Within HSE06, triclinic RbSeO₄ (space group P1̄, no. 2) is found to have a computed bandgap of 5.74 eV.

Within r²SCAN, rhombohedral Mg₃Ba₃SbAs₂H₃ (space group R3, no. 146) is found to have a computed bandgap of 2.14 eV.

Te2SeSO8 (space group Cm) was studied in r2SCAN+D4, where its computed bandgap equals 3.33 eV.

Within r²SCAN, cubic AlWTi₂ (space group Fm3̄m, no. 225) is found to have a computed bandgap of 0.00 eV.

Within HSE06, hexagonal SnZnV₄C₂ (space group P6̄m2, no. 187) is found to have a computed bandgap of 0.00 eV.

AgNO3 (space group R3c) was studied in PBEsol, where its computed bandgap equals 1.50 eV.

Within HSEsol, rhombohedral Ga₃InSb₂As₂ (space group R3m, no. 160) is found to have a computed bandgap of 0.00 eV.

tetragonal InZrHf (space group P4/nmm, no. 129) ((110)-plane biaxial strain: -3.6%, cell clamped out of plane) was studied in r²SCAN, where its computed bandgap equals 0.00 eV.

Within HSE06, CdTiSeO6 (space group P312) (on the lattice of CdTiTeO6) is found to have a computed bandgap of 2.89 eV.

Within LDA, tetragonal B₃N₂P (space group I4̄m2, no. 119) ([110] axis strained by -2.4%, remaining dimensions unchanged) is found to have a computed bandgap of 0.92 eV.

Within HSE06, hexagonal Al₂AuAgO₄ (space group P6̄m2, no. 187) is found to have a computed bandgap of 1.57 eV.

Within r2SCAN+D3(BJ), 1T-SnS₂ (+0.8% strain applied along the [112̄0] axis) is found to have a computed bandgap of 1.67 eV. Experiment gives unstrained SnS2 (CdI2 type, P-3m1) a band gap of 2.22 eV (single crystal, 300 K, indirect, allowed transitions, optical absorption).